Relaxed structures from a DFT study of Hf(OiPr)4 adsorbed on Si0.5Ge0.5(100)-(2×1), with one H on each dimer atom

They can include metastable forms and reference structures, such as a clean host or a free molecule. Learned potentials proposed many of the starting structures, and made any amorphous part.

A slab (C12Ge56H76HfO4Si56), relaxed in r2SCAN+rVV10 with the first 64 atoms held:
205
Lattice="15.6507 0 0 0 15.6507 0 0 0 35" pbc="T T F"
H 3.106 1.932 5.044
H 12.511 1.949 5.015
H 0.802 1.977 5.049
H 4.72 1.985 5.044
H 7.021 1.953 5.046
H 8.6 1.961 5.017
H 10.97 1.971 5.021
H 14.876 1.952 5.017
H 0.786 5.855 5
H 3.148 5.877 5.029
H 4.722 5.863 5.037
H 7.016 5.871 5.036
H 8.607 5.855 5.006
H 10.966 5.875 5.018
H 12.543 5.861 5.042
H 14.841 5.87 5.036
H 0.775 9.786 5.017
H 3.144 9.796 5.021
H 4.685 9.774 5.015
H 7.051 9.777 5.017
H 8.627 9.803 5.049
H 10.931 9.757 5.044
H 12.545 9.81 5.044
H 14.847 9.778 5.046
H 0.782 13.68 5.006
H 3.14 13.701 5.018
H 4.718 13.687 5.042
H 7.015 13.696 5.036
H 8.612 13.68 5
H 10.973 13.703 5.029
H 12.547 13.688 5.037
H 14.841 13.697 5.036
Si 1.956 1.956 5.959
Si 5.869 1.956 5.959
Ge 9.782 1.956 5.959
Ge 13.694 1.956 5.959
Ge 1.956 5.869 5.959
Si 5.869 5.869 5.959
Ge 9.782 5.869 5.959
Si 13.694 5.869 5.959
Ge 1.956 9.782 5.959
Ge 5.869 9.782 5.959
Si 9.782 9.782 5.959
Si 13.694 9.782 5.959
Ge 1.956 13.694 5.959
Si 5.869 13.694 5.959
Ge 9.782 13.694 5.959
Si 13.694 13.694 5.959
Ge 1.956 0 7.343
Si 5.869 0 7.343
Si 9.782 0 7.343
Si 13.694 0 7.343
Si 1.956 3.913 7.343
Ge 5.869 3.913 7.343
Ge 9.782 3.913 7.343
Ge 13.694 3.913 7.343
Si 1.956 7.825 7.343
Si 5.869 7.825 7.343
Ge 9.782 7.825 7.343
Si 13.694 7.825 7.343
Ge 1.956 11.738 7.343
Ge 5.869 11.738 7.343
Si 9.782 11.738 7.343
Ge 13.694 11.738 7.343
Ge 7.825 0.001 8.721
Ge 0.025 3.919 8.744
Si 11.741 3.937 8.715
Si 3.891 3.963 8.705
Ge 0 7.826 8.724
Si 3.913 7.768 8.677
Si 11.765 7.793 8.688
Ge 7.851 11.747 8.739
Si 3.914 11.763 8.717
Si 11.717 11.79 8.703
Si 3.939 15.618 8.691
Si 11.74 15.592 8.676
Ge 7.821 3.954 8.786
Ge 7.795 7.789 8.758
Ge 15.647 11.777 8.79
Ge 15.62 15.615 8.763
Ge 11.761 1.933 9.987
Ge 3.936 1.955 9.989
Ge 3.929 9.758 9.991
Si 7.806 9.778 10.046
Ge 11.762 9.781 9.982
Si 7.803 1.96 10.061
Si 15.63 1.951 10.059
Si 3.938 5.874 10.139
Si 15.634 9.783 10.067
Si 11.766 13.699 10.137
Si 7.792 5.879 10.228
Ge 11.757 5.872 10.169
Ge 15.642 5.876 10.226
Ge 3.929 13.698 10.175
Ge 7.814 13.704 10.22
Si 15.619 13.704 10.236
Si 5.88 9.792 11.343
Ge 1.949 1.926 11.37
Si 5.875 1.937 11.36
Ge 9.774 1.952 11.366
Si 13.7 1.963 11.359
Ge 1.949 9.772 11.387
Ge 9.772 9.753 11.355
Si 13.698 9.76 11.352
Ge 2.014 5.878 11.626
Si 5.846 5.898 11.579
Ge 9.758 5.903 11.636
Si 13.686 5.866 11.641
Si 5.863 13.694 11.64
Ge 9.837 13.697 11.615
Si 13.67 13.719 11.586
Ge 1.932 13.721 11.651
Si 5.874 0.108 12.847
Si 13.709 0.12 12.827
Si 13.676 3.798 12.84
Si 13.697 7.933 12.835
Si 5.885 7.953 12.808
Si 5.853 11.622 12.825
Si 1.941 0.119 12.924
Ge 9.78 0.106 12.948
Ge 1.975 3.796 12.932
Ge 5.843 3.817 12.855
Ge 9.806 3.812 12.935
Si 9.763 7.949 12.907
Ge 9.798 11.617 12.921
Ge 13.67 11.633 12.853
Ge 1.962 7.927 12.98
Ge 1.98 11.632 12.961
Ge 3.929 0.72 14.127
Si 7.772 0.7 14.116
Si 15.625 0.696 14.08
Ge 11.806 0.763 14.149
Si 3.931 3.165 14.139
Si 11.796 3.207 14.115
Ge 15.596 3.15 14.127
Si 7.798 8.523 14.065
Ge 11.749 8.54 14.113
Si 15.586 8.513 14.12
Si 3.987 11.034 14.118
Ge 7.769 10.976 14.117
Si 11.752 10.985 14.128
Ge 7.801 3.149 14.163
Ge 4.003 8.595 14.154
Ge 15.617 10.961 14.177
H 7.724 0.165 15.509
H 15.572 0.166 15.476
H 3.971 3.687 15.538
H 11.841 3.75 15.505
H 7.747 7.985 15.458
H 11.783 7.966 15.538
H 15.485 7.976 15.505
H 11.783 11.515 15.523
H 4.085 11.583 15.497
H 3.981 0.161 15.558
H 11.865 0.219 15.586
H 7.754 3.679 15.607
H 15.547 3.672 15.572
H 4.13 8.063 15.581
H 7.728 11.501 15.563
H 15.532 11.477 15.619
H 2.028 13.222 15.777
H 2.31 6.359 16
H 13.569 9.747 16.564
C 1.842 13.464 16.826
H 0.766 13.402 17.006
H 2.165 14.492 17.005
H 0.068 6.268 17.071
C 2.202 6.627 17.065
O 2.066 8.029 17.138
H 4.336 6.687 17.404
H 1.039 4.861 17.536
O 2.192 11.174 17.462
H 3.66 12.579 17.535
C 0.958 5.947 17.616
H 3.593 5.115 17.746
C 13.727 9.761 17.655
H 13.776 11.917 17.731
C 2.583 12.501 17.74
C 3.452 6.196 17.813
H 13.371 7.643 17.855
O 15.104 9.633 17.891
H 12.172 11.223 18.016
H 11.924 8.641 18.071
Hf 1.352 9.548 18.105
C 13.239 11.092 18.203
C 12.996 8.58 18.269
H 0.831 6.205 18.672
H 3.363 6.473 18.867
C 2.339 12.822 19.207
H 13.412 11.134 19.281
H 13.151 8.569 19.351
H 1.268 12.768 19.425
H 2.687 13.828 19.451
H 2.858 12.107 19.847
O 1.715 9.322 19.974
H 15.629 7.564 21.005
H 1.645 6.996 21.211
H 15.12 10.055 21.201
C 1.408 9.138 21.337
C 0.908 7.72 21.559
H 0.775 11.184 21.602
C 0.392 10.178 21.776
H 2.337 9.281 21.905
H 0.714 7.535 22.618
H 0.157 10.074 22.837

A slab (C12Ge56H76HfO4Si56), relaxed in r2SCAN+rVV10 with the first 64 atoms held:
205
Lattice="15.6507 0 0 0 15.6507 0 0 0 35" pbc="T T F"
H 3.106 1.932 5.044
H 12.511 1.949 5.015
H 0.802 1.977 5.049
H 4.72 1.985 5.044
H 7.021 1.953 5.046
H 8.6 1.961 5.017
H 10.97 1.971 5.021
H 14.876 1.952 5.017
H 0.786 5.855 5
H 3.148 5.877 5.029
H 4.722 5.863 5.037
H 7.016 5.871 5.036
H 8.607 5.855 5.006
H 10.966 5.875 5.018
H 12.543 5.861 5.042
H 14.841 5.87 5.036
H 0.775 9.786 5.017
H 3.144 9.796 5.021
H 4.685 9.774 5.015
H 7.051 9.777 5.017
H 8.627 9.803 5.049
H 10.931 9.757 5.044
H 12.545 9.81 5.044
H 14.847 9.778 5.046
H 0.782 13.68 5.006
H 3.14 13.701 5.018
H 4.718 13.687 5.042
H 7.015 13.696 5.036
H 8.612 13.68 5
H 10.973 13.703 5.029
H 12.547 13.688 5.037
H 14.841 13.697 5.036
Si 1.956 1.956 5.959
Si 5.869 1.956 5.959
Ge 9.782 1.956 5.959
Ge 13.694 1.956 5.959
Ge 1.956 5.869 5.959
Si 5.869 5.869 5.959
Ge 9.782 5.869 5.959
Si 13.694 5.869 5.959
Ge 1.956 9.782 5.959
Ge 5.869 9.782 5.959
Si 9.782 9.782 5.959
Si 13.694 9.782 5.959
Ge 1.956 13.694 5.959
Si 5.869 13.694 5.959
Ge 9.782 13.694 5.959
Si 13.694 13.694 5.959
Ge 1.956 0 7.343
Si 5.869 0 7.343
Si 9.782 0 7.343
Si 13.694 0 7.343
Si 1.956 3.913 7.343
Ge 5.869 3.913 7.343
Ge 9.782 3.913 7.343
Ge 13.694 3.913 7.343
Si 1.956 7.825 7.343
Si 5.869 7.825 7.343
Ge 9.782 7.825 7.343
Si 13.694 7.825 7.343
Ge 1.956 11.738 7.343
Ge 5.869 11.738 7.343
Si 9.782 11.738 7.343
Ge 13.694 11.738 7.343
Ge 7.825 0 8.721
Ge 0.025 3.919 8.744
Si 11.741 3.937 8.715
Si 3.891 3.964 8.705
Ge 0.001 7.826 8.723
Si 3.913 7.769 8.678
Si 11.765 7.791 8.686
Ge 7.85 11.746 8.741
Si 3.914 11.762 8.718
Si 11.716 11.791 8.701
Si 3.939 15.618 8.69
Si 11.739 15.594 8.675
Ge 7.821 3.954 8.787
Ge 7.795 7.79 8.759
Ge 15.647 11.779 8.789
Ge 15.62 15.616 8.763
Ge 11.761 1.934 9.988
Ge 3.937 1.955 9.989
Ge 3.929 9.759 9.993
Ge 11.761 9.78 9.976
Si 7.803 1.959 10.062
Si 15.629 1.952 10.058
Si 3.938 5.875 10.14
Si 7.804 9.777 10.052
Si 15.634 9.784 10.066
Si 11.766 13.702 10.134
Si 7.792 5.88 10.231
Ge 11.757 5.872 10.169
Ge 15.641 5.876 10.225
Ge 3.93 13.698 10.175
Ge 7.813 13.702 10.222
Si 15.619 13.705 10.234
Si 13.695 9.761 11.345
Ge 1.949 1.928 11.367
Si 5.876 1.935 11.361
Ge 9.774 1.953 11.367
Si 13.701 1.965 11.361
Ge 1.947 9.777 11.387
Si 5.877 9.791 11.351
Ge 9.777 9.753 11.355
Ge 2.012 5.878 11.625
Si 5.846 5.898 11.583
Ge 9.759 5.904 11.637
Si 13.685 5.868 11.641
Ge 1.933 13.722 11.649
Si 5.862 13.693 11.644
Ge 9.838 13.699 11.613
Si 13.669 13.722 11.581
Si 5.873 0.107 12.849
Si 13.71 0.12 12.828
Si 13.678 3.8 12.843
Si 13.696 7.936 12.83
Si 5.886 7.951 12.818
Si 5.851 11.621 12.835
Ge 13.668 11.636 12.84
Si 1.94 0.122 12.919
Ge 9.78 0.106 12.949
Ge 1.976 3.796 12.931
Ge 5.843 3.815 12.856
Ge 9.806 3.812 12.936
Si 9.769 7.951 12.91
Ge 9.806 11.618 12.918
Ge 1.953 7.929 12.976
Ge 1.977 11.636 12.964
Ge 3.926 0.719 14.127
Si 7.773 0.699 14.118
Si 15.626 0.697 14.08
Ge 11.807 0.763 14.15
Si 3.931 3.164 14.14
Si 11.797 3.207 14.117
Ge 15.598 3.153 14.13
Si 7.804 8.526 14.068
Ge 11.755 8.546 14.117
Si 15.579 8.525 14.116
Si 3.981 11.031 14.125
Ge 7.778 10.981 14.114
Si 11.759 10.989 14.128
Ge 7.802 3.149 14.165
Ge 3.993 8.586 14.157
Ge 15.608 10.968 14.167
H 7.725 0.163 15.511
H 15.579 0.161 15.474
H 3.972 3.687 15.538
H 11.84 3.749 15.507
H 7.76 7.983 15.458
H 11.796 7.981 15.546
H 15.47 7.994 15.5
H 11.799 11.513 15.526
H 4.062 11.571 15.512
H 3.967 0.155 15.557
H 11.866 0.219 15.586
H 7.754 3.679 15.608
H 15.559 3.678 15.576
H 4.097 8.042 15.586
H 7.751 11.521 15.553
H 15.501 11.483 15.604
H 1.694 6.556 16.147
H 1.687 13.036 16.157
H 6.116 9.805 16.587
C 1.762 6.843 17.21
C 1.764 12.79 17.229
H 3.9 6.525 17.281
O 1.861 8.249 17.264
O 1.885 11.39 17.335
H 3.898 13.136 17.275
H 15.27 6.873 17.489
H 15.275 12.736 17.523
H 2.945 5.109 17.749
C 5.94 9.799 17.675
H 2.928 14.555 17.699
H 0.373 5.31 17.846
C 3.002 6.198 17.809
H 6.116 7.651 17.804
H 6.083 11.948 17.824
C 3 13.47 17.797
H 0.356 14.324 17.814
C 0.497 6.392 17.922
O 4.552 9.787 17.882
C 0.497 13.248 17.931
H 7.633 8.519 18.088
Hf 2.654 9.798 18.118
H 7.612 11.101 18.108
C 6.555 8.54 18.261
C 6.534 11.062 18.274
H 3.098 6.481 18.862
H 3.104 13.226 18.858
H 0.553 6.664 18.979
H 0.563 13.019 18.998
H 6.371 8.503 19.337
H 6.345 11.084 19.35
O 2.294 9.745 19.996
H 0.149 8.55 21.033
H 0.234 11.104 21.009
C 1.893 9.773 21.341
H 1.615 7.634 21.423
H 1.759 11.927 21.379
C 1.054 8.543 21.646
C 1.139 11.063 21.621
H 2.8 9.749 21.962
H 0.762 8.52 22.697
H 0.85 11.126 22.672

A slab (C12Ge56H76HfO4Si56), relaxed in r2SCAN+rVV10 with the first 64 atoms held:
205
Lattice="15.6507 0 0 0 15.6507 0 0 0 35" pbc="T T F"
H 3.106 1.932 5.044
H 12.511 1.949 5.015
H 0.802 1.977 5.049
H 4.72 1.985 5.044
H 7.021 1.953 5.046
H 8.6 1.961 5.017
H 10.97 1.971 5.021
H 14.876 1.952 5.017
H 0.786 5.855 5
H 3.148 5.877 5.029
H 4.722 5.863 5.037
H 7.016 5.871 5.036
H 8.607 5.855 5.006
H 10.966 5.875 5.018
H 12.543 5.861 5.042
H 14.841 5.87 5.036
H 0.775 9.786 5.017
H 3.144 9.796 5.021
H 4.685 9.774 5.015
H 7.051 9.777 5.017
H 8.627 9.803 5.049
H 10.931 9.757 5.044
H 12.545 9.81 5.044
H 14.847 9.778 5.046
H 0.782 13.68 5.006
H 3.14 13.701 5.018
H 4.718 13.687 5.042
H 7.015 13.696 5.036
H 8.612 13.68 5
H 10.973 13.703 5.029
H 12.547 13.688 5.037
H 14.841 13.697 5.036
Si 1.956 1.956 5.959
Si 5.869 1.956 5.959
Ge 9.782 1.956 5.959
Ge 13.694 1.956 5.959
Ge 1.956 5.869 5.959
Si 5.869 5.869 5.959
Ge 9.782 5.869 5.959
Si 13.694 5.869 5.959
Ge 1.956 9.782 5.959
Ge 5.869 9.782 5.959
Si 9.782 9.782 5.959
Si 13.694 9.782 5.959
Ge 1.956 13.694 5.959
Si 5.869 13.694 5.959
Ge 9.782 13.694 5.959
Si 13.694 13.694 5.959
Ge 1.956 0 7.343
Si 5.869 0 7.343
Si 9.782 0 7.343
Si 13.694 0 7.343
Si 1.956 3.913 7.343
Ge 5.869 3.913 7.343
Ge 9.782 3.913 7.343
Ge 13.694 3.913 7.343
Si 1.956 7.825 7.343
Si 5.869 7.825 7.343
Ge 9.782 7.825 7.343
Si 13.694 7.825 7.343
Ge 1.956 11.738 7.343
Ge 5.869 11.738 7.343
Si 9.782 11.738 7.343
Ge 13.694 11.738 7.343
Ge 7.825 0.001 8.722
Ge 0.023 3.919 8.743
Si 11.742 3.939 8.718
Si 3.892 3.963 8.703
Ge -0.002 7.826 8.722
Si 3.914 7.765 8.672
Si 11.766 7.796 8.691
Ge 7.85 11.746 8.741
Si 3.916 11.766 8.713
Si 11.718 11.788 8.707
Si 3.94 15.621 8.687
Si 11.74 15.592 8.678
Ge 7.82 3.955 8.787
Ge 7.795 7.791 8.76
Ge 15.644 11.779 8.789
Ge 15.619 15.616 8.762
Ge 11.762 1.934 9.989
Ge 3.938 1.956 9.987
Ge 3.935 9.758 9.975
Ge 11.767 9.782 9.994
Si 7.804 1.96 10.061
Si 15.627 1.952 10.058
Si 3.941 5.873 10.134
Si 7.802 9.779 10.052
Si 15.625 9.784 10.063
Si 11.767 13.699 10.142
Si 7.791 5.881 10.23
Ge 11.759 5.875 10.174
Ge 15.638 5.877 10.224
Ge 3.931 13.702 10.168
Ge 7.815 13.703 10.223
Si 15.615 13.706 10.235
Si 5.871 9.788 11.348
Ge 1.949 1.931 11.363
Si 5.876 1.935 11.36
Ge 9.774 1.955 11.367
Si 13.7 1.963 11.365
Ge 1.953 9.779 11.352
Ge 9.77 9.758 11.36
Si 13.703 9.758 11.374
Ge 2.014 5.874 11.612
Si 5.844 5.897 11.581
Ge 9.756 5.907 11.637
Si 13.688 5.873 11.649
Ge 1.934 13.729 11.636
Si 5.86 13.696 11.639
Ge 9.837 13.697 11.619
Si 13.67 13.719 11.595
Si 5.873 0.108 12.848
Si 13.71 0.121 12.838
Si 13.678 3.802 12.842
Si 5.88 7.949 12.82
Si 5.844 11.623 12.824
Si 1.942 0.125 12.912
Ge 9.78 0.109 12.949
Ge 1.978 3.798 12.926
Ge 5.843 3.815 12.854
Ge 9.805 3.815 12.935
Ge 1.955 7.937 12.934
Si 13.699 7.93 12.867
Si 9.763 7.953 12.908
Ge 1.979 11.634 12.923
Ge 9.8 11.62 12.932
Ge 13.671 11.637 12.873
Ge 3.925 0.721 14.124
Si 7.772 0.7 14.117
Si 15.632 0.704 14.077
Si 3.93 3.164 14.137
Si 11.796 3.214 14.115
Ge 15.6 3.158 14.126
Si 7.797 8.524 14.069
Ge 11.741 8.537 14.13
Si 15.611 8.525 14.119
Ge 3.977 8.59 14.141
Si 3.968 11.034 14.104
Ge 7.759 10.978 14.111
Si 11.751 10.98 14.144
Ge 11.803 0.769 14.154
Ge 7.801 3.15 14.164
Ge 15.641 10.969 14.168
H 7.725 0.164 15.51
H 15.602 0.177 15.474
H 3.969 3.687 15.535
H 11.84 3.759 15.505
H 7.747 7.987 15.461
H 15.612 7.997 15.508
H 11.78 11.493 15.541
H 4.016 11.579 15.494
H 3.962 0.157 15.553
H 11.85 0.235 15.594
H 7.754 3.68 15.607
H 15.559 3.683 15.572
H 4.036 8.046 15.578
H 11.739 7.979 15.557
H 7.68 11.511 15.55
H 15.64 11.492 15.607
H 13.79 13.275 15.781
H 13.803 6.511 16.231
H 9.682 10.154 16.407
C 13.576 13.585 16.806
H 13.921 14.613 16.935
H 12.493 13.563 16.951
C 13.799 6.769 17.303
O 13.755 8.175 17.404
H 10.359 12.312 17.403
H 11.656 6.547 17.487
H 0.302 6.707 17.461
C 9.785 10.233 17.502
O 13.828 11.333 17.597
H 15.34 12.692 17.63
H 8.624 12.058 17.653
H 12.566 5.069 17.841
H 15.155 5.169 17.834
H 7.743 9.612 17.836
O 11.075 9.793 17.841
C 14.255 12.661 17.804
C 12.566 6.156 17.948
C 15.082 6.254 17.936
H 8.924 8.291 17.872
C 9.619 11.688 17.908
C 8.75 9.331 18.151
Hf 12.95 9.733 18.233
H 12.546 6.397 19.015
H 15.097 6.508 18.999
H 9.759 11.786 18.988
H 8.811 9.413 19.239
C 13.975 13.083 19.238
H 12.895 13.086 19.418
H 14.357 14.087 19.433
H 14.439 12.389 19.94
O 13.134 9.637 20.139
H 10.693 10.138 21.09
H 11.633 7.784 21.357
H 11.75 11.535 21.36
C 12.742 9.622 21.491
H 13.349 7.567 21.745
C 11.529 10.517 21.684
C 12.473 8.191 21.925
H 13.579 10.022 22.081
H 11.225 10.545 22.733
H 12.226 8.146 22.988

A slab (C12Ge56H76HfO4Si56), relaxed in r2SCAN+rVV10 with the first 64 atoms held:
205
Lattice="15.6507 0 0 0 15.6507 0 0 0 35" pbc="T T F"
H 3.106 1.932 5.044
H 12.511 1.949 5.015
H 0.802 1.977 5.049
H 4.72 1.985 5.044
H 7.021 1.953 5.046
H 8.6 1.961 5.017
H 10.97 1.971 5.021
H 14.876 1.952 5.017
H 0.786 5.855 5
H 3.148 5.877 5.029
H 4.722 5.863 5.037
H 7.016 5.871 5.036
H 8.607 5.855 5.006
H 10.966 5.875 5.018
H 12.543 5.861 5.042
H 14.841 5.87 5.036
H 0.775 9.786 5.017
H 3.144 9.796 5.021
H 4.685 9.774 5.015
H 7.051 9.777 5.017
H 8.627 9.803 5.049
H 10.931 9.757 5.044
H 12.545 9.81 5.044
H 14.847 9.778 5.046
H 0.782 13.68 5.006
H 3.14 13.701 5.018
H 4.718 13.687 5.042
H 7.015 13.696 5.036
H 8.612 13.68 5
H 10.973 13.703 5.029
H 12.547 13.688 5.037
H 14.841 13.697 5.036
Si 1.956 1.956 5.959
Si 5.869 1.956 5.959
Ge 9.782 1.956 5.959
Ge 13.694 1.956 5.959
Ge 1.956 5.869 5.959
Si 5.869 5.869 5.959
Ge 9.782 5.869 5.959
Si 13.694 5.869 5.959
Ge 1.956 9.782 5.959
Ge 5.869 9.782 5.959
Si 9.782 9.782 5.959
Si 13.694 9.782 5.959
Ge 1.956 13.694 5.959
Si 5.869 13.694 5.959
Ge 9.782 13.694 5.959
Si 13.694 13.694 5.959
Ge 1.956 0 7.343
Si 5.869 0 7.343
Si 9.782 0 7.343
Si 13.694 0 7.343
Si 1.956 3.913 7.343
Ge 5.869 3.913 7.343
Ge 9.782 3.913 7.343
Ge 13.694 3.913 7.343
Si 1.956 7.825 7.343
Si 5.869 7.825 7.343
Ge 9.782 7.825 7.343
Si 13.694 7.825 7.343
Ge 1.956 11.738 7.343
Ge 5.869 11.738 7.343
Si 9.782 11.738 7.343
Ge 13.694 11.738 7.343
Ge 7.824 0.002 8.724
Ge 0.024 3.921 8.739
Si 11.741 3.94 8.714
Si 3.893 3.962 8.705
Ge -0.001 7.826 8.721
Si 3.915 7.767 8.676
Si 11.766 7.795 8.689
Ge 7.85 11.745 8.744
Si 3.916 11.764 8.717
Si 11.717 11.788 8.704
Si 3.942 15.62 8.69
Si 11.739 15.592 8.675
Ge 7.82 3.953 8.789
Ge 7.794 7.79 8.762
Ge 15.645 11.777 8.787
Ge 15.619 15.613 8.757
Ge 11.761 1.935 9.982
Ge 3.943 1.954 9.991
Si 15.626 1.951 10.045
Ge 3.936 9.759 9.988
Ge 11.763 9.781 9.989
Si 7.799 1.96 10.067
Si 3.942 5.874 10.138
Si 7.803 9.777 10.058
Si 15.629 9.784 10.062
Si 11.765 13.699 10.137
Si 7.79 5.88 10.235
Ge 11.758 5.875 10.171
Ge 15.639 5.878 10.22
Ge 3.935 13.7 10.174
Ge 7.812 13.702 10.225
Si 15.617 13.703 10.228
Ge 1.942 1.926 11.347
Si 5.875 1.935 11.377
Ge 9.777 1.955 11.36
Si 13.702 1.964 11.35
Ge 1.95 9.776 11.368
Si 5.875 9.79 11.361
Ge 9.773 9.755 11.365
Si 13.701 9.76 11.361
Ge 2.011 5.871 11.613
Si 5.844 5.892 11.59
Ge 9.759 5.904 11.639
Si 13.688 5.869 11.642
Ge 1.931 13.728 11.634
Ge 9.837 13.7 11.617
Si 13.671 13.721 11.581
Si 5.863 13.698 11.652
Si 13.712 0.122 12.819
Si 13.682 3.797 12.831
Si 5.884 7.946 12.828
Si 13.698 7.932 12.849
Si 5.853 11.625 12.844
Si 1.938 0.125 12.899
Si 5.872 0.107 12.87
Ge 9.78 0.113 12.943
Ge 1.974 3.788 12.909
Ge 5.839 3.815 12.876
Ge 9.807 3.811 12.932
Si 9.766 7.949 12.916
Ge 1.98 11.637 12.936
Ge 9.802 11.621 12.93
Ge 13.669 11.639 12.856
Ge 1.955 7.929 12.95
Ge 3.91 0.716 14.124
Si 7.783 0.706 14.125
Si 15.629 0.697 14.067
Ge 11.81 0.763 14.14
Ge 15.601 3.15 14.117
Si 3.912 3.153 14.133
Si 11.803 3.208 14.104
Si 7.801 8.521 14.079
Ge 11.751 8.544 14.126
Si 15.598 8.524 14.118
Si 3.971 11.033 14.117
Ge 7.773 10.977 14.129
Si 11.756 10.988 14.139
Ge 7.809 3.155 14.172
Ge 3.982 8.588 14.151
Ge 15.627 10.973 14.164
H 7.778 0.17 15.514
H 15.583 0.16 15.46
H 3.892 3.659 15.529
H 11.862 3.761 15.488
H 7.754 7.984 15.472
H 15.551 7.988 15.511
H 11.796 11.511 15.537
H 4.016 11.576 15.508
H 3.901 0.171 15.552
H 11.877 0.211 15.572
H 7.79 3.692 15.61
H 15.562 3.676 15.562
H 4.045 8.042 15.588
H 11.788 7.98 15.555
H 7.731 11.501 15.575
H 15.581 11.503 15.608
H 5.784 14.394 16.214
H 5.516 5.145 16.255
H 10.042 2.046 16.506
C 5.559 4.916 17.332
C 5.798 14.628 17.291
O 5.797 0.382 17.421
H 7.675 5.335 17.448
H 7.949 14.462 17.424
O 5.723 3.523 17.465
H 9.854 4.274 17.539
H 3.414 4.788 17.54
H 3.651 14.501 17.489
C 9.866 2.115 17.593
O 8.484 2.004 17.808
H 4.075 6.406 17.836
H 6.644 6.728 17.812
H 4.498 12.975 17.794
H 7.087 12.957 17.785
H 10.216 0.009 17.905
H 11.429 3.573 17.938
C 6.749 5.647 17.933
C 7.061 14.043 17.902
C 4.544 14.057 17.931
C 4.249 5.337 17.976
H 11.66 1.017 18.094
C 10.352 3.469 18.082
Hf 6.608 1.965 18.189
C 10.585 0.966 18.277
H 4.279 5.126 19.047
H 6.824 5.425 19.001
H 4.543 14.274 19.002
H 7.099 14.275 18.97
H 10.129 3.578 19.146
H 10.411 1.009 19.355
O 6.399 1.929 20.094
H 4.337 0.452 20.934
H 4.108 2.992 20.958
C 5.888 1.868 21.402
H 5.872 15.36 21.414
H 5.482 3.987 21.468
C 5.188 0.536 21.614
C 4.958 3.046 21.642
H 6.74 1.938 22.094
H 4.824 0.444 22.639
H 4.58 3.042 22.666
